First-principles data

Q: What does HSE06 give for the (10-11) surface of barium lanthanum iron oxide Ba2LaFe3O9 in P-3m1 (terminated by FeO2 over LaO, FeO2 and BaO, from the bulk band edges)?
A: The conduction band minimum below the vacuum level is 4.6 eV.

Task: estimate the r2SCAN with HSE06 band edges result for a S vacancy defect (Vac_S) in MgZnSeS in P3m1 (at the allowed chemical potentials that minimize its formation energy) (remark: further charges may be stable).
Answer: defect formation enthalpy with the Fermi energy at midgap 0.94 eV